Calculated properties

## Li2Si3O7 in Cmc21
r²SCAN results
density ρ: 2.49 g/cm3
formation energy ΔE$_{cp}$ relative to the most competing phases: 21 meV atom⁻¹
E$_{coh}$ per atom: 5.95 eV/atom

## Hf$_{2}$Ti$_{2}$Nb$_{7}$Co in No. 123
r²SCAN results
density ρ: 9.03 g/cm3
E$_{coh}$ per atom: 6.01 eV/atom
D(E$_{F}$): 1.296 per eV per atom

## VCrAlB$_{2}$ in No. 63
r²SCAN results
density ρ: 5.08 g/cm3
formation energy ΔE$_{cp}$ relative to the most competing phases: 62 meV atom⁻¹
E$_{coh}$ per atom: 5.35 eV/atom
D(E$_{F}$): 0.40 per eV per atom

## NiAg$_{5}$Al$_{2}$ in No. 123
r²SCAN results
density ρ: 8.69 g/cm3
formation energy ΔE$_{cp}$ relative to the most competing phases: 36 meV atom⁻¹
E$_{coh}$ per atom: 3.45 eV/atom
D(E$_{F}$): 0.28 per eV per atom

## CdAl$_{2}$SiAs$_{4}$ in No. 82
r²SCAN results
density ρ: 4.39 g/cm3
E$_{coh}$ per atom: 3.43 eV/atom

## BeAl$_{2}$S$_{4}$ in No. 82
r²SCAN results
density ρ: 2.37 g/cm3
formation energy ΔE$_{cp}$ relative to the most competing phases: 8 meV atom⁻¹
E$_{coh}$ per atom: 4.50 eV/atom

## RuBeSi in No. 107
r²SCAN results
density ρ: 6.88 g/cm3
formation energy ΔE$_{cp}$ relative to the most competing phases: 55 meV atom⁻¹
E$_{coh}$ per atom: 5.51 eV/atom

## AlSiO2N in Cc
r²SCAN results
density ρ: 2.66 g/cm3
formation energy ΔE$_{cp}$ relative to the most competing phases: 78 meV atom⁻¹
E$_{coh}$ per atom: 6.24 eV/atom